* ScGaAl2O6 (R3), [0001] axis strained uniaxially by +0.5%: PBEsol CBM effective mass 0.46 mₑ